| Formula | Symmetry | Case | Functional | Remark | Result |
|---|---|---|---|---|---|
| IrBaGe | P4/nmm | - | PET-MAD-S 1.6 (machine-learned potential) | - | energy of formation -0.66 eV per atom |
| ordered Ga0.4Sc0.6N | C2/m | +3% biaxial strain in the (010) plane | DFT-PBEsol | doubtful | mean electron mass 0.44 electron masses |
| HfLu2MgO6 | R3 | - | SevenNet-l3i5 (machine-learned potential) | - | bulk modulus 144 GPa |
| Rb2TeO2F4 | I4/m | -2.25% uniaxial strain along [100] | SevenNet-0 (machine-learned potential) | - | volume 20.7 Å³ per atom |
| Ga2SeTe2 | Imm2 | - | DFT-PBEsol | doubtful | static permittivity 13.9 |
| GaHgN3O6 | R3 | - | DFT-r2SCAN | doubtful | hole mass (harmonic mean over directions) 2.219 m_e |
| IrCo3Ta2 | R-3m | - | PET-OMat-S (machine-learned potential) | - | bulk modulus 245 GPa |
| NiCa4S6 | R-3c | - | DFT-r2SCAN | - | energy of formation -1.72 eV per atom |
| NbBiPb2O6 | R3 | - | optB88-vdW | - | hole mass (harmonic mean over directions) 0.665 m_e |
| Al2LuLaO6 | P4/mmm | - | DFT (LDA) | - | calculated band gap 3.16 eV |
| AlCoRuTa | Pmmm | - | PET-OMat-S (machine-learned potential) | - | energy of formation -0.47 eV per atom |
| Ga2Ag7 | P-3m1 | - | DFT-r2SCAN | - | lattice constant a 4.578 Å; lattice constant c 8.465 Å; density 9.667 g/cm³; mean distance to the nearest neighbour 2.746 Å; shortest distance from Ag to its first shell of neighbours 2.700 Å; longest distance from Ag to its first shell of neighbours 3.432 Å |
| SnInTa4C2 | P-6m2 | - | DFT-HSE06 | - | calculated band gap 0.00 eV |
| potassium hexafluorostannate(IV) (K2SnF6) | Fm-3m | on the lattice of Tl2SnF6 | DFT-r2SCAN | - | mean distance to the nearest neighbour 2.220 Å; mean distance from the K site to its 12 nearest neighbours 3.065 Å |
| ScCo2O6 | P-31m | - | DFT-r2SCAN | - | volume 9.9 Å³ per atom |
| RhCo | Pnma | - | r2SCAN+rVV10 | - | net moment 1.46 μB per atom |